DFT results

monoclinic Ga₂O₃, lead incorporated on the gallium sublattice, 6-fold O-coordinated Ga site, mean distance 2.00 Å, total magnetic moment 1 μB for q = 0 and 0 μB for q = -1
functional: DD-r2SCAN
remark: one charge is never the lowest (negative U)
(0/−) level relative to the valence band maximum: 4.02 eV
(0/−) level's depth below the conduction band minimum: 1.52 eV

alpha-Al₂O₃, indium incorporated on the aluminum sublattice, ground-state configuration in each charge state
functional: DD-r2SCAN
remark: not checked against measurements
(+/0) level relative to the valence band maximum: 1.14 eV
d(E_T − E_V)/dp, +1/0 level: -8 meV/GPa
pressure dependence of the (+1/0) level depth below E_C, d(E_C − E_T)/dP: 59 meV/GPa

rhombohedral TiBaO₃ (space group R3m), palladium at an interstitial site
functional: r2SCAN with HSE06 band edges
remark: a lower state may be missing; less sure for a partly filled d or f shell; a charge may not be stable; the host's gap is unsure
(+/0) level relative to the valence band maximum: 3.08 eV
(+/0) level's depth below the conduction band minimum: 0.88 eV

GaAs, beryllium incorporated on the gallium sublattice adjacent to a gallium-site vacancy, M_tot = 0 μ_B at q = 0, M_tot = 1 μ_B at q = -1, metastable state at q = -1
functional: HISS
remark: the same atoms are lower as another defect; the spin is unsure; may be a broken-symmetry spin state; this method missed its lab check
(0/−) level relative to the valence band maximum: 0.48 eV
(0/−) level's depth below the conduction band minimum: 1.24 eV

hydrogen adatom on a single layer of WSi₂N₄ in vacuum, with no substrate
functional: hybrid DFT (HSE06)
remark: such values missed their lab check
(+/−) level relative to the valence band maximum: 1.14 eV
(+/−) level's depth below the conduction band minimum: 1.50 eV
ε(+1/-1) − E_vac: -4.34 eV

bixbyite In₂O₃ (space group Ia-3), zinc incorporated on the indium sublattice, In site type: 6 × O at mean 2.19 Å, spin polarization 1 μB at q = 0 and 0 μB at q = -1, metastable minimum used for q = 0
functional: hybrid DFT (HSE06)
remark: the same atoms are lower as another defect
(0/−) level relative to the valence band maximum: 0.81 eV
(0/−) level's depth below the conduction band minimum: 1.79 eV

quartz (SiO₂) (space group P3₂21), aluminum incorporated on the silicon sublattice adjacent to germanium incorporated on the silicon sublattice, net magnetization 1 μB (q = 0), 0 μB (q = -1)
functional: HISS
remark: this method missed its lab check
(0/−) level relative to the valence band maximum: 1.96 eV
(0/−) level's depth below the conduction band minimum: 7.01 eV

α-quartz GeO2 (space group P3121), Al on Ge's site next to N on O's site, in its lowest form at each charge
functional: hybrid DFT (HSE06)
remark: its two charges lie on unlike sites or axes; not checked against measurements
(+/0) level relative to the valence band maximum: 2.16 eV

interstitial O in non-crystalline In-Zn oxide of metal ratio In:Zn = 1:3, at a site where it rests at charge 0 as a peroxide ion, with O bonded to Zn at 2.01 Å, Zn at 2.09 Å, In at 2.21 Å, and O bonded to Zn at 1.97 Å, In at 2.15 Å
functional: hybrid DFT (HSE06)
remark: a learned potential made the glass; not checked against measurements, and a related check on crystals missed; one site in one model
(0/2−) level relative to the valence band maximum: 1.69 eV